DFT results

crystal	case	functional	remark	lower limit of log10 of the uptake rate on Cu(111) over that on HfO2 (150 °C)	lower limit of log10 of the uptake rate on Cu(111) over that on HfO2 (250 °C)	lower limit of log10 of the uptake rate on Cu(111) over that on HfO2 (350 °C)	upper limit of log10 of the uptake rate on Cu(111) over that on HfO2 (150 °C)	upper limit of log10 of the uptake rate on Cu(111) over that on HfO2 (250 °C)	upper limit of log10 of the uptake rate on Cu(111) over that on HfO2 (350 °C)
bare Cu(111) vs. a-HfO₂ (6.7 OH/nm²)	initial uptake of methoxo(methyl)bis(methylcyclopentadienyl)hafnium after the inhibitor pyridine (100 Pa; a layer with a one-molecule gap in each cell wherever it stays), gas-phase precursor at a pressure of 10 Pa	transition-state theory on rev-vdW-DF2//r2SCAN+rVV10 (no better than guessing on published processes)	this method missed its lab check on sticking probabilities; first steps on ideal surfaces, not a film's selectivity; one patch of a glass that a learned potential made; the limits are for a further step that takes 1 s or no time; this approach missed its lab check on selectivity; uptake on Cu(111) may be too low; uptake on HfO2 may be too low	-7.8	-6.5	-5.3	0.4	0.2	0.3